DFT results

Within r2SCAN+rVV10, a freestanding HfO2 membrane with (011) faces and 8 cation layers, derived from the centrosymmetric Pbcn polymorph (bare slab, Miller indices for a 4.9 × 5.7 × 5.2 Å cell) (remark: not checked against measurements) is found to have a tensile (+) or compressive (−) surface stress along the cell's 4.90 Å axis of -2.68 N/m, a surface stress in the in-plane direction orthogonal to the 4.90 Å edge of the surface cell (positive values tensile) of -0.92 N/m and an absolute in-plane shear surface stress parallel to the 4.90 Å cell edge of 0.00 N/m.